crystal  system  functional  remark  log k (base 10, k in s⁻¹) for the surface reaction from the adsorbed state at 250 °C
methylated a-SiO₂ (SiOCH model) with 2.8 Si-CH₃ and 1.4 OH per nm²  reaction O-[C4H12NSi]* + Ru(EtCp)(dmpd) → O-Ru(EtCp)* + [C4H12NSi]dmpd (Ru(EtCp)(dmpd) = (2,4-dimethylpentadienyl)(ethylcyclopentadienyl)ruthenium) at a full inhibitor layer of bis(dimethylamino)dimethylsilane (bound by SiMe2(NMe2)2 + H* → SiC4H12N* + C2H7N; 0.7 per nm²), 1.45 nm² cell, gas at 10 Pa  transition-state theory on rev-vdW-DF2//r2SCAN+rVV10  not checked against measurements; a higher saddle may lie on the way; one patch of a glass that a learned potential made; the slab may have a lower form; with estimated vibrations  -17.4